| crystal | case | theory | remark | binding energy relative to interstitial F 6.3 Å into amorphous InGaZnO4, bound positive, Fermi level at the amorphous InGaZnO4 valence band edge [eV] | binding energy of F relative to interstitial F at 6.3 Å into the amorphous InGaZnO4, positive for bound, EF at the a-InGaZnO4 midgap [eV] | binding energy (positive if bound) relative to interstitial F 6.3 Å into the amorphous InGaZnO4, Fermi level at the CBM of amorphous InGaZnO4 [eV] |
|---|---|---|---|---|---|---|
| Sn_Ga + F near the interface of amorphous Al2O3 on amorphous InGaZnO4 | 2.5 Å into the a-InGaZnO4 from interface 1 | HSE06 hybrid DFT | one site in one model; includes a wider rearrangement of the stack; not checked against measurements | -2.10 | 0.52 | 0.65 |